Computed values

SrCu2GaF8 (P-1)
functional: DFT-r2SCAN
C11: 54.8 GPa
C12: 40.0 GPa
C13: 39.9 GPa
C22: 84.5 GPa
C23: 36.1 GPa
C33: 90.4 GPa

Th3Al2 (P4/mbm)
functional: DFT-r2SCAN
C11: 115 GPa
C12: 60.0 GPa
C13: 48.7 GPa
C33: 74.1 GPa
C44: 51.0 GPa
C66: 41.3 GPa

Sr2AgAuO4 (C2/m)
functional: DFT-r2SCAN
C44: 23.5 GPa
C55: 42.2 GPa
C66: 37.0 GPa
C15: -0.3 GPa
C25: 4.2 GPa
C35: 3.0 GPa

CuZnAs2O7 (P21/c)
functional: DFT-r2SCAN
C44: 49.5 GPa
C55: 34.8 GPa
C66: 48.0 GPa
C15: -34.1 GPa
C25: -17.9 GPa
C35: -17.1 GPa

Hf5TiN5 (C2/m)
functional: DFT-r2SCAN
C11: 450 GPa
C12: 156 GPa
C13: 154 GPa
C22: 424 GPa
C23: 140 GPa
C33: 450 GPa

Si2As2O7 (P-1)
functional: r2SCAN+rVV10
C11: 54.5 GPa
C12: 30.3 GPa
C13: 11.3 GPa
C22: 57.6 GPa
C23: 2.9 GPa
C33: 28.9 GPa

MnGaRuO6 (P42nm)
functional: r2SCAN+U
C11: 276 GPa
C12: 222 GPa
C13: 159 GPa
C33: 477 GPa
C44: 126 GPa
C66: 211 GPa

C9H18ClN (P21)
functional: r2SCAN+rVV10
C46: 2.0 GPa

Mg2Au2Ga3 (C2/m)
functional: DFT-r2SCAN
C44: 26.4 GPa
C55: 27.9 GPa
C66: 18.9 GPa
C15: 9.2 GPa
C25: 1.6 GPa
C35: -0.6 GPa

BaSr6 (P-1)
functional: DFT-r2SCAN
C44: 9.1 GPa
C55: 3.9 GPa
C66: 5.4 GPa
C14: -0.4 GPa
C15: 0.8 GPa
C16: -0.8 GPa

C17H9Cl2NO3Pb (P-1)
functional: r2SCAN+rVV10
C44: 11.1 GPa
C55: 5.8 GPa
C66: 5.5 GPa
C14: 2.1 GPa
C15: -1.1 GPa
C16: 0.2 GPa

Y3RhPtIn3Ge (P-6)
functional: DFT-r2SCAN
C11: 161 GPa
C12: 62.1 GPa
C13: 79.0 GPa
C33: 132 GPa
C44: 65.2 GPa

Zn2Sn2Sb3P (C2)
functional: r2SCAN+rVV10
C46: -0.1 GPa

CoNiP2 (Pmc21)
functional: DFT-r2SCAN
C44: 111 GPa
C55: 104 GPa
C66: 44.0 GPa

Hf9Mo4P (P63/mmc)
functional: DFT-r2SCAN
C11: 207 GPa
C12: 104 GPa
C13: 112 GPa
C33: 261 GPa
C44: 72.8 GPa

MgHgSi2P4 (I-4)
functional: DFT-r2SCAN
C16: -1.8 GPa